Computed values

rhombohedral La3YSc3Se8 (R-3m); r²SCAN+rVV10; average Bader volume per La atom 22.9 Å^3; average Bader volume per Y atom 15.4 Å^3; average Bader volume per Sc atom 11.5 Å^3; average Bader volume per Se atom 32.4 Å^3
orthorhombic TiVRh (Cmmm); DFT (r2SCAN); elastic tensor component C44 77.2 GPa; elastic tensor component C55 76.5 GPa; elastic tensor component C66 111 GPa
monoclinic TlSc(CO3)2 (C2/c); DFT (r2SCAN); electron band mass 1.50 mₑ
K2VTe3 (P-1); r²SCAN+rVV10; electron band mass 6.10 mₑ